1. CH₄(ads) → CH₃(ads) + H(ads) on Si-terminated Mo₅Si₃(110): r²SCAN+rVV10//rev-vdW-DF2 (remark: the same calculation in rev-vdW-DF2 missed its lab check) activation energy from the adsorbed reactant 1.06 eV, apparent activation energy relative to the gas-phase reactant 0.90 eV
2. CH₂CHCH(ads) → CHCHCH(ads) + H(ads) on NiSi(111) with mixed Ni/Si termination: rev-vdW-DF2 (remark: this method missed its lab check) activation energy from the adsorbed reactant 0.84 eV
3. CH₃CH₂CHC* → CH₃CHCHC* + H* on the Si-terminated C54-TiSi₂(111) surface: rev-vdW-DF2 (remark: this method missed its lab check) activation energy from the adsorbed reactant 1.06 eV
4. elementary step Co(CH₃N(CH₂)CH₂CH₂N(CH₃)CH₃)_ad → Co_ad + CH₃N(CH₂)CH₂CH₂N(CH₃)CH₃_ad on silicon-terminated CoSi₂(111): r²SCAN+rVV10//rev-vdW-DF2 (remark: the same calculation in rev-vdW-DF2 missed its lab check) activation energy from the adsorbed reactant 0.88 eV
5. loss of one H atom from adsorbed SiHCH₃ to the Mo(110) surface, leaving SiCH₃* and H*: RPBE//rev-vdW-DF2 (remark: the saddle is mainly another motion than the bond's breaking) activation energy from the adsorbed reactant 0.26 eV
6. CH₃NC(ads) → CH₂NC(ads) + H(ads) on CoAl(110) with mixed Al/Co termination: optB88-vdW//rev-vdW-DF2 (remark: the same calculation in rev-vdW-DF2 missed its lab check) activation energy from the adsorbed reactant 1.20 eV
7. reaction Ru(dmbd)(CO)2* → Ru(CO)2* + dmbd* on Ru(10-11), dmbd: 2,3-dimethylbutadiene: RPBE//rev-vdW-DF2 (remark: DFT didn't follow the whole path) activation energy from the adsorbed reactant 1.39 eV
8. the reaction AlH2Cl* → AlH2* + Cl* on Ir(111): optB88-vdW//rev-vdW-DF2 (remark: the same calculation in rev-vdW-DF2 missed its lab check; a bond is so stretched that an adsorbate may be little more than its pieces; the barrier may be far too high, as the path may not begin at the reactant's lowest pose) activation energy from the adsorbed reactant 1.29 eV